Ir in Fm-3m, brittle cleavage parallel to the (110) crystallographic plane, cleaved between atomic layers spaced 1.36 Å apart by PBEsol on rescaled r2SCAN geometries (remark: not checked against measurements; may be of another magnetic state) -> work of cleavage into two relaxed (1×1) surfaces 6.74 J/m2, rigid W_sep (both faces together, unrelaxed) 7.17 J/m2, rigid-block cohesive strength estimated at the separation of maximum traction in r2SCAN 43.1 GPa